SrZnGa2S5 in Cm; r2SCAN; ρ_calc 3.62 g/cm3; E_compound − E_competing phases 60 meV/atom; cohesive energy (E_coh) 3.87 eV per atom